{"compound": "bixbyite yttrium sesquioxide", "system": "Cu_Y, defect charge +2, spin quantum number 1, Y lattice site coordinated to 6 O, ⟨d⟩ = 2.28 Å, point symmetry approx. C1", "method": "r2SCAN on HSE06 geometries", "remark": "a lower, rearranged state exists", "net unpaired spin on all copper atoms combined [electrons]": 0.02, "net unpaired spin on all oxygen atoms combined [electrons]": 2.02, "net unpaired spin on all yttrium atoms combined [electrons]": -0.04}
{"compound": "monoclinic hafnium(IV) oxide", "space_group": "P2₁/c", "system": "(Sn_Hf–Cuᵢ) defect complex, +2 charge state, S = 1/2, symmetry close to C1", "method": "DD-PBE0 on HSE06 geometries", "net unpaired spin on all copper atoms combined [electrons]": 0.63, "net unpaired spin on all hafnium atoms combined [electrons]": 0.00, "net unpaired spin on all oxygen atoms combined [electrons]": 0.38, "net unpaired spin on all tin atoms combined [electrons]": 0.00}